Compound	Space group	Case	Functional	Remark	Result	observed
ordered Cd$_{0.5}$Zn$_{0.5}$S$_{0.8}$Te$_{0.2}$	P1	In at the Cd position (site 5 of 5), 1/10 substitution	r2SCAN+D3(BJ)	doubtful: it includes the strain energy of another functional's geometry	substitution energy 1.16 eV	-
KTlSe$_2$	I4/mcm	(101) facet, 13.2-Å-thick slab	SevenNet-0 (machine-learned potential)	-	surface energy 0.24 J/m²	-
RuIr6Ni	P4/mmm	-	vdW-DF-cx	-	density of states within about 0.4 eV of the Fermi level 1.060 states/eV per atom	-
MnPt$_6$Ni$_5$	P2/m	(001) facet, 6.5-Å-thick slab	PBEsol+SOC	-	calculated band gap 0.00 eV	-
BaNi2Al9	P6/mmm	Zn substituting for Al (2-fold site), 1 in 18	DFT-PBEsol	-	substitution energy 0.03 eV	-
Ba2HfZrF12	C222	-	DFT-PBEsol	-	mean electronic relative permittivity 2.576; long-wavelength refractive index (mean over directions) 1.605	-
CuGa$_2$AsSe$_2$	Cmc2$_1$	(110) facet, 11.9-Å-thick slab	DFT-PBEsol	-	surface energy 0.38 J/m²	-
SrIrBN	P4/nmm	(100) facet, 9.4-Å-thick slab	optB88-vdW	-	density of states within about 0.2 eV of the Fermi level 0.600 states/eV per atom	-
Y$_4$PtAl$_3$	Pmm2	Cu at the Pt position, 1/4 substitution	PET-MAD-S 1.6 (machine-learned potential)	-	substitution energy 2.31 eV	-
TiMo$_3$S$_4$Se$_4$	P3m1	Cl at the S position (site 1 of 4), 1/16 substitution	r2SCAN+D3(BJ)-ATM	-	substitution energy 0.98 eV	-
wurtzite MgTe	P6$_3$mc	P at the Mg position, 1/24 substitution	DD-r2SCANH	-	calculated widest gap near the Fermi level 2.265 eV; calculated gap between filled and empty levels 2.265 eV; net spin moment of the cell 1 μB; largest spin moment on one atom 0.323 μB	undoped MgTe (β, wurtzite, P63mc): band gap 3.49 eV (direct)
CrAsSe	P2$_1$3	-	DFT-r2SCAN	doubtful	mean electron effective mass 0.42 electron masses	-